Computed values

When the process H₂O₂ + Hf(OH)₃(NHHfF₃) → HfF₃(OOH) + Hf(OH)₃(NH₂) in the aqueous phase (undissociated solutes at 1 mol L⁻¹ in pure water, no explicit solvent molecules) is calculated with PBE0-D3(BJ)/SMD//B3LYP-D4 (remark: checked against only a few measurements), the Gibbs energy of reaction at 25 °C is -50.4 kJ/mol.
We ran LC-ωPBE-D3(BJ)/SMD//B3LYP-D4 on the aqueous reaction H2O + Ti(OH)(OSiH3)3 → SiH3(OH) + Ti(OH)2(OSiH3)2 (undissociated molecules at 1 mol/L in pure water, no explicit solvent) (remark: checked against only a few measurements) and found that its Gibbs energy of reaction at 25 °C is 14.4 kJ/mol.
When the process HOCl + SiH(GeH₃)₃ → HCl + SiH(GeH₃)₂(OGeH₃) in the aqueous phase (undissociated solutes at 1 mol L⁻¹ in pure water, no explicit solvent molecules) is calculated with PBE0-D3(BJ)/SMD//B3LYP-D4 (remark: checked against only a few measurements), the Gibbs energy of reaction at 25 °C is -303.2 kJ/mol.
We ran LC-ωPBE-D3(BJ)/SMD//B3LYP-D4 on the aqueous reaction Si(CH3)2(OSiH3)(CH=CH2) + HF → SiF(CH3)2(CH=CH2) + SiH3(OH) (undissociated molecules at 1 mol/L in pure water, no explicit solvent) (remark: checked against only a few measurements; the continuum hydrates HF too weakly) and found that its Gibbs energy of reaction at 25 °C is -31.6 kJ/mol.
When the aqueous reaction HF + H12OSi6 (SMILES O[SiH]1[SiH2][SiH2][SiH2][SiH2][SiH2]1) → SiHF(OH)(SiH2SiH2SiH2SiH2SiH3) (undissociated solutes at 1 mol L⁻¹ in pure water, no explicit solvent molecules) is calculated with PBE0-D3(BJ)/SMD//B3LYP-D4 (remark: checked against only a few measurements; the continuum hydrates HF too weakly), the Gibbs energy of reaction at 25 °C is -89.5 kJ/mol.
When the process NH₂OH + GeH₂(SiH₃)₂ → GeH(ONH₂)(SiH₃)₂ + H₂ in the aqueous phase (undissociated solutes at 1 mol L⁻¹ in pure water, no explicit solvent molecules) is calculated with ωB97M-V/C-PCM//B3LYP-D4 (remark: checked against only a few measurements), the Gibbs energy of reaction at 25 °C is 13.3 kJ/mol.
We ran DLPNO-CCSD(T)/CBS//B3LYP-D4 plus ωB97M-V/SMD solvation on the aqueous reaction NH2OH + H16Si10 (SMILES [SiH2]1[SiH]2[SiH2][SiH]3[SiH2][SiH]1[SiH2][SiH]([SiH2]2)[SiH2]3) → H17NOSi10 (SMILES NO[Si]12[SiH2][SiH]3[SiH2][SiH]([SiH2][SiH]([SiH2]3)[SiH2]1)[SiH2]2) + H2 (undissociated solutes at 1 mol L⁻¹ in pure water, no explicit solvent molecules) (remark: checked against only a few measurements) and found that its Gibbs energy of reaction at 25 °C is -29.0 kJ/mol.
When the aqueous reaction H2F2O2Si2 (SMILES F[Si]1(F)O[SiH2]O1) + H3PO4 → SiF2(OSiH2OH)(OP(O)(OH)2) (undissociated solutes at 1 mol L⁻¹ in pure water, no explicit solvent molecules) is calculated with PBE0-D3(BJ)/SMD//B3LYP-D4 (remark: checked against only a few measurements), the Gibbs energy of reaction at 25 °C is -95.2 kJ/mol.
When the aqueous reaction step H₂O₂ + Si(OH)₃(Si(GeH₃)₃) → H₂O + Si(OH)₃(OSi(GeH₃)₃) (undissociated solutes at 1 mol L⁻¹ in pure water, no explicit solvent molecules) is calculated with r2SCAN-D4/SMD//B3LYP-D4 (remark: checked against only a few measurements), the Gibbs energy of reaction at 25 °C is -505.1 kJ/mol.
We ran ωB97M-V/SMD//B3LYP-D4 on the process NH₂OH + GeH(SiH₃)₃ → Ge(ONH₂)(SiH₃)₃ + H₂ in the aqueous phase (undissociated solutes at 1 mol L⁻¹ in pure water, no explicit solvent molecules) (remark: checked against only a few measurements) and found that its Gibbs energy of reaction at 25 °C is 21.0 kJ/mol and its electronic energy of reaction is 22.8 kJ/mol.
When the process HF + GeF(OH)(SiH₃)₂ → GeF₂(OH)(SiH₃) + SiH₄ in the aqueous phase (undissociated solutes at 1 mol L⁻¹ in pure water, no explicit solvent molecules) is calculated with ωB97M-V/C-PCM//B3LYP-D4 (remark: checked against only a few measurements), the Gibbs energy of reaction at 25 °C is -67.2 kJ/mol.
When the aqueous reaction H2O + C6H16OSi4 (SMILES O[Si]12C[SiH]3C[SiH](C[SiH](C3)C1)C2) → C6H18O2Si4 (SMILES C[SiH]1C[SiH]2C[SiH](C1)C[Si](O)(O)C2) (undissociated molecules at 1 mol/L in pure water, no explicit solvent) is calculated with LC-ωPBE-D3(BJ)/SMD//B3LYP-D4 (remark: checked against only a few measurements), the Gibbs energy of reaction at 25 °C is -53.0 kJ/mol.
We ran PBE0-D3(BJ)/SMD//B3LYP-D4 on the process HF + Si(NH₂)₃(NHSiF₃) → SiF₄ + Si(NH₂)₄ in the aqueous phase (undissociated solutes at 1 mol L⁻¹ in pure water, no explicit solvent molecules) (remark: checked against only a few measurements; the continuum hydrates HF too weakly) and found that its Gibbs energy of reaction at 25 °C is -27.1 kJ/mol.
When the aqueous reaction HBr + Cd(OH)(SH)(H2O)2 → H2S + CdBr(OH)(H2O)2 (undissociated molecules at 1 mol/L in pure water, no explicit solvent) is calculated with ωB97M-V/SMD//B3LYP-D4 (remark: checked against only a few measurements), the Gibbs energy of reaction at 25 °C is -65.8 kJ/mol and the electronic energy of reaction is -70.3 kJ/mol.
We ran r2SCAN-D4/SMD//B3LYP-D4 on the process CH₃C(O)OOH + SiF₃(SiH₂PH₂) → CH₃COOH + SiF₃(OSiH₂PH₂) in the aqueous phase (undissociated solutes at 1 mol L⁻¹ in pure water, no explicit solvent molecules) (remark: checked against only a few measurements) and found that its Gibbs energy of reaction at 25 °C is -522.6 kJ/mol.
We ran r2SCAN-D4/SMD//B3LYP-D4 on the aqueous reaction HOOCCOOH + Ge(OH)3(OSiH3) → Ge(OH)3(OC(O)(C(O)(OH))) + SiH3(OH) (undissociated solutes at 1 mol L⁻¹ in pure water, no explicit solvent molecules) (remark: checked against only a few measurements) and found that its Gibbs energy of reaction at 25 °C is 9.8 kJ/mol.
We ran LC-ωPBE-D3(BJ)/SMD//B3LYP-D4 on the process CH₃C(O)OOH + SiH₂(OH)₂ → CH₃COOH + SiH(OH)₃ in the aqueous phase (undissociated solutes at 1 mol L⁻¹ in pure water, no explicit solvent molecules) (remark: checked against only a few measurements) and found that its Gibbs energy of reaction at 25 °C is -453.4 kJ/mol.
We ran LC-ωPBE-D3(BJ)/SMD//B3LYP-D4 on the aqueous reaction step CH₃C(O)OOH + SiF₃(Si(GeH₃)(SiH₃)₂) → CH₃COOH + SiF₃(OSi(GeH₃)(SiH₃)₂) (undissociated solutes at 1 mol L⁻¹ in pure water, no explicit solvent molecules) (remark: checked against only a few measurements) and found that its Gibbs energy of reaction at 25 °C is -492.6 kJ/mol.
We ran ωB97M-V/C-PCM//B3LYP-D4 on the process HBr + Cd(OH)(SeH)(H₂O)₂ → CdBr(OH)(H₂O)₂ + SeH₂ in the aqueous phase (undissociated solutes at 1 mol L⁻¹ in pure water, no explicit solvent molecules) (remark: checked against only a few measurements) and found that its Gibbs energy of reaction at 25 °C is -44.1 kJ/mol.
We ran r2SCAN-D4/SMD//B3LYP-D4 on the reaction H₂O + [Si(O)(OSiH₃)₃]⁻ → SiH₃(OH) + [Si(O)(OH)(OSiH₃)₂]⁻ in aqueous solution (undissociated solutes at 1 mol L⁻¹ in pure water, no explicit solvent molecules) (remark: checked against only a few measurements) and found that its Gibbs energy of reaction at 25 °C is 8.2 kJ/mol.
When the process Br₂ + GeH₂(SiH₃)₂ → SiH₃Br + GeH₂Br(SiH₃) in the aqueous phase (undissociated solutes at 1 mol L⁻¹ in pure water, no explicit solvent molecules) is calculated with LC-ωPBE-D3(BJ)/SMD//B3LYP-D4 (remark: checked against only a few measurements), the Gibbs energy of reaction at 25 °C is -254.6 kJ/mol.
We ran LC-ωPBE-D3(BJ)/SMD//B3LYP-D4 on the aqueous-phase reaction H₃PO₄ + Y(OH)₂(OHf(OH)₃)(H₂O) -> P(O)(OH)₂(OHf(OH)₃) + Y(OH)₃(H₂O) (undissociated solutes at 1 mol L⁻¹ in pure water, no explicit solvent molecules) (remark: checked against only a few measurements) and found that its Gibbs energy of reaction at 25 °C is -17.8 kJ/mol.
When the aqueous-phase reaction H₃PO₄ + In(OH)₂(OInCl₂(H₂O))(H₂O) -> P(O)(OH)₂(OInCl₂(H₂O)) + In(OH)₃(H₂O) (undissociated solutes at 1 mol L⁻¹ in pure water, no explicit solvent molecules) is calculated with DLPNO-CCSD(T)/CBS//B3LYP-D4 plus ωB97M-V/SMD solvation (remark: checked against only a few measurements), the Gibbs energy of reaction at 25 °C is 0.6 kJ/mol.
We ran DLPNO-CCSD(T)/CBS//B3LYP-D4 plus ωB97M-V/SMD solvation on the process S(O)₂(OH)(OOH) + Si(OH)₃(GeH₃) → H₂SO₄ + Si(OH)₃(OGeH₃) in the aqueous phase (undissociated solutes at 1 mol L⁻¹ in pure water, no explicit solvent molecules) (remark: checked against only a few measurements) and found that its Gibbs energy of reaction at 25 °C is -497.0 kJ/mol.
When the process HF + Ge(OH)(GeH₃)₂(OGeH₃) → GeH₃(OH) + GeF(OH)(GeH₃)₂ in the aqueous phase (undissociated solutes at 1 mol L⁻¹ in pure water, no explicit solvent molecules) is calculated with ωB97M-V/SMD//B3LYP-D4 (remark: checked against only a few measurements; the continuum hydrates HF too weakly), the Gibbs energy of reaction at 25 °C is -38.5 kJ/mol and the electronic energy of reaction is -30.9 kJ/mol.
When the aqueous reaction CH3C(O)OOH + Si(OH)3(PH2) → CH3COOH + Si(OH)3(OPH2) (undissociated molecules at 1 mol/L in pure water, no explicit solvent) is calculated with ωB97M-V/SMD//B3LYP-D4 (remark: checked against only a few measurements), the Gibbs energy of reaction at 25 °C is -409.3 kJ/mol and the electronic energy of reaction is -417.0 kJ/mol.
When the process CH₃C(O)OOH + Si(OH)₂(CH₃)(OSiH₃) → CH₃COOH + Si(OH)₂(OCH₃)(OSiH₃) in the aqueous phase (undissociated solutes at 1 mol L⁻¹ in pure water, no explicit solvent molecules) is calculated with ωB97M-V/C-PCM//B3LYP-D4 (remark: checked against only a few measurements), the Gibbs energy of reaction at 25 °C is -329.9 kJ/mol.
We ran PBE0-D3(BJ)/SMD//B3LYP-D4 on the process H₂O₂ + SiF(OH)(OSiH₃)₂ → SiF(OH)(OOH)(OSiH₃) + SiH₃(OH) in the aqueous phase (undissociated solutes at 1 mol L⁻¹ in pure water, no explicit solvent molecules) (remark: checked against only a few measurements) and found that its Gibbs energy of reaction at 25 °C is 36.8 kJ/mol.
When the transformation of H₃PO₄ + AlCl₂(SbH₂)(H₂O) into P(O)(OH)₂(OAlCl₂(H₂O)) + SbH₃ with H2O as the solvent (undissociated solutes at 1 mol L⁻¹ in pure water, no explicit solvent molecules) is calculated with PBE0-D3(BJ)/SMD//B3LYP-D4 (remark: checked against only a few measurements), the Gibbs energy of reaction at 25 °C is -102.3 kJ/mol.
When the process Br₂ + Zn(OH)(TeH)(H₂O)₂ → TeHBr + ZnBr(OH)(H₂O)₂ in the aqueous phase (undissociated solutes at 1 mol L⁻¹ in pure water, no explicit solvent molecules) is calculated with PBE0-D3(BJ)/SMD//B3LYP-D4 (remark: checked against only a few measurements), the Gibbs energy of reaction at 25 °C is -164.0 kJ/mol.
We ran PBE0-D3(BJ)/SMD//B3LYP-D4 on the aqueous reaction H2O + Zn(OH)(SH)(H2O)2 → H2S + Zn(OH)2(H2O)2 (undissociated molecules at 1 mol/L in pure water, no explicit solvent) (remark: checked against only a few measurements) and found that its Gibbs energy of reaction at 25 °C is 55.0 kJ/mol.
We ran PBE0-D3(BJ)/SMD//B3LYP-D4 on the process CH₃C(O)OOH + Ge(GeH₃)(OGeH₃)₃ → CH₃COOH + Ge(OGeH₃)₄ in the aqueous phase (undissociated solutes at 1 mol L⁻¹ in pure water, no explicit solvent molecules) (remark: checked against only a few measurements) and found that its Gibbs energy of reaction at 25 °C is -353.3 kJ/mol.